DFT results

At the r2SCAN level, the (001) surface of RuThLaNaAsO2Te (space group P4/nmm, tetragonal) shows an E_vac − E_F of 1.53 eV. At the r2SCAN level, Be3MgGeN4 (space group P3m1, trigonal) shows a shear modulus of 147 GPa and a Young's modulus of elasticity of 351 GPa.